{"compound": "Si(CH3)3* dissociation into Si(CH3)2* and CH3* on Ru(0001)", "method": "r²SCAN+rVV10//rev-vdW-DF2", "remark": "not checked against measurements", "reaction energy with each species adsorbed separately [eV]": -0.56}
{"compound": "reaction HCOOH* + F* → HCOO* + HF* on Mo(110) precovered with 7.1 F per nm²", "system": "1.12 nm² cell", "method": "RPBE//rev-vdW-DF2", "remark": "not checked against measurements; the layer rearranges into a higher form than its reference, and a lower one may exist; an adsorbed state may be short-lived", "reaction energy with each species adsorbed separately [eV]": 0.23}